[r²SCAN] BaHf₂N₃ (space group No. 63): density ρ = 9.06 g/cm³, ΔE vs. competing phases = 130 meV atom⁻¹, cohesion energy = 6.41 eV atom⁻¹, electronic density of states at the Fermi level N(E_F) = 0.29 per eV per atom
[r²SCAN] NiIn₁₆Sn₁₆O₅₅ (space group No. 215): density ρ = 7.14 g/cm³, ΔE vs. competing phases = 142 meV atom⁻¹, cohesion energy = 4.55 eV atom⁻¹
[optB86b-vdW] PbBi₂O₄ (space group No. 27): density ρ = 8.99 g/cm³, ΔE vs. competing phases = 30 meV atom⁻¹
[r²SCAN] LuInO₃ (space group No. 185): density ρ = 8.25 g/cm³, ΔE vs. competing phases = 28 meV atom⁻¹, cohesion energy = 5.84 eV atom⁻¹ [lab value: density 8.3 g/cm³]
[r²SCAN] TaN (space group Pm-3m): density ρ = 12.83 g/cm³, cohesion energy = 7.21 eV atom⁻¹, electronic density of states at the Fermi level N(E_F) = 0.767 per eV per atom [lab value: TaN (hexagonal, P-62m): cohesive energy 7.8 eV per atom (atomization enthalpy at 298 K, thermochemical cycle); TaN (phase not stated): density 13.8 g/cm³ (given as specific gravity)]
[r2SCAN+rVV10] HfSe (space group No. 109): density ρ = 11.16 g/cm³, cohesion energy = 6.04 eV atom⁻¹, electronic density of states at the Fermi level N(E_F) = 0.012 per eV per atom
[r2SCAN+U] GdAlTiO5 (space group Pbam): density ρ = 5.80 g/cm³, ΔE vs. competing phases = 10 meV atom⁻¹
[r2SCAN+rVV10] GaAl₄P₅ (space group No. 36): density ρ = 2.71 g/cm³, ΔE vs. competing phases = 8 meV atom⁻¹, cohesion energy = 4.26 eV atom⁻¹
[r2SCAN+rVV10] CsK2SnBS5 (space group C2/c): density ρ = 2.97 g/cm³, ΔE vs. competing phases = 21 meV atom⁻¹, cohesion energy = 3.84 eV atom⁻¹
[GGA-PBEsol] Y2Pd4AlSn (space group P4/mmm): density ρ = 8.58 g/cm³, ΔE vs. competing phases = 87 meV atom⁻¹, electronic density of states at the Fermi level N(E_F) = 0.51 per eV per atom
[r²SCAN] CoNi9 (space group Cmcm): density ρ = 9.19 g/cm³, electronic density of states at the Fermi level N(E_F) = 1.12 per eV per atom
[r2SCAN+U] GdFe15InSi15O48 (space group P1): density ρ = 4.28 g/cm³, ΔE vs. competing phases = 21 meV atom⁻¹